Simulation summary

crystal  system  functional  remark  result
gaseous Ga(Me-amd)⁻  doublet, rearranged, anion of: (N,N'-dimethylacetamidinato)gallium  ωB97X-D3(BJ)  the ion is at best metastable  Hirshfeld charge on the Ga atom -0.35 e; Hirshfeld spin population on the Ga atom 0.80
gaseous GaCl(NH2)⁺  singlet, cation of: amidochlorogallium  ωB97X-D3(BJ)  -  Hirshfeld charge on the Ga atom 0.92 e; Hirshfeld charge on the Cl atom 0.03 e; Hirshfeld charge on the amido ligand 0.05 e
gaseous Ga(OEt)⁺  doublet, cation of: ethoxogallium  ωB97X-D3(BJ)  -  Hirshfeld charge on the Ga atom 0.70 e; Hirshfeld charge on the ethoxo ligand 0.30 e; Hirshfeld spin population on the Ga atom 0.01; Hirshfeld spin population on the ethoxo ligand 0.98
gaseous Ga(acac)2  name: bis(acetylacetonato)gallium  ωB97X-D3(BJ)  -  Hirshfeld charge on the Ga atom 0.63 e; least positive Hirshfeld charge on one acetylacetonato ligand -0.62 e; most positive Hirshfeld charge on one acetylacetonato ligand -0.01 e; Hirshfeld spin population on the Ga atom 0.02; lowest Hirshfeld spin population on one acetylacetonato ligand 0.00; highest Hirshfeld spin population on one acetylacetonato ligand 0.98